compound & case & theory & remark & quadrupole coupling C_Q of ¹¹⁵In [MHz] & field-gradient asymmetry η \\
\hline
amorphous InGaZnO4 & In atom (bonded to 6 O; 3.67 Å from the defect) at interstitial H (charge -1; as H on metal; nearest metals In at 1.9 Å, Zn at 2.1 Å, Ga at 2.1 Å, Zn at 2.3 Å and In at 3.1 Å) & DFT-r2SCAN & such values missed their lab check, which had only other elements; a learned potential made the glass; usually not the lowest form at this charge & -236 & 0.75 \\